First-principles data

Mg₂TiSiO₆ (space group R3), P = 6 GPa | PBE | lowest optical phonon frequency at Γ (imaginary shown as negative) 244.8 1/cm | ε_∞ (isotropic average) 4.035 | isotropically averaged refractive index n(λ → ∞) 2.009 | double refraction (n_e − n_o) -0.197